DFT results

* C11b molybdenum digermanide: r2SCAN meta-GGA crystallographic density D_x 8.87 g/cm³, decomposition energy (negative if stable) 47 meV/atom, cohesive energy 4.55 eV/atom, density of states at the Fermi energy 0.11 per eV per atom [lab value: density 8.91 g/cm³ (β, MoSi2 type, X-ray)]